Formula, Method, Remark, Static dielectric constant κ of the film's parent bulk crystal perpendicular to the interface, Bulk high-frequency dielectric constant of the film material along the film normal
I41/amd HfSiO4(101) on Im-3m W(110), r2SCAN+rVV10, this method missed its lab check, 11.4, 3.77